Simulation summary

| Formula | Space group | System | Functional | Remark | Lattice contribution to the thermal conductivity at 200 K [W/(m K)] | Lattice contribution to the thermal conductivity at 400 K [W/(m K)] | Lattice contribution to the thermal conductivity at 600 K [W/(m K)] |
|---|---|---|---|---|---|---|---|
| B4 ZnO | - | platinum atom occupying a zinc lattice site, charge -1, 1 unpaired electron, off-site Pt, no free-carrier scattering, 1×10²⁰ cm⁻³, direction-averaged | HSE06 (partly with r2SCAN force constants) + T-matrix and Boltzmann transport | the same calculation in r2SCAN missed its lab check on dopants that give free carriers; the defect's scattering is probably a little low; leaves out scattering by the defect's spin or reorientation | 31.6 | 18.7 | 13.3 |
| 4H-SiC | - | barium atom occupying a carbon lattice site, 4H, C(h) site, charge state +2, 2 unpaired electrons, free-carrier scattering neglected, defect concentration 1×10²⁰ cm⁻³, directionally averaged | PBEsol (partly with r2SCAN force constants) + T-matrix and Boltzmann transport | the same calculation in r2SCAN missed its lab check on dopants that give free carriers; the defect's scattering is probably a little low; leaves out scattering by the defect's spin or reorientation; from a small supercell, whose images affect the defect strongly; sensitive to a small gap between the defect's levels | 143 | 93.8 | 72.4 |
| wurtzite GaN | P63mc | Li on Ga's site, neutral, 2 unpaired electrons, 1e20 defects/cm³, averaged over directions | PBEsol (partly with r2SCAN force constants) + T-matrix and Boltzmann transport | the same calculation in r2SCAN missed its lab check; leaves out scattering by the defect's spin or reorientation; the change in the bonds probably reaches beyond the atoms calculated; from a small supercell, whose images affect the defect strongly; sensitive to a small gap between the defect's levels | 130 | 73.5 | 53.4 |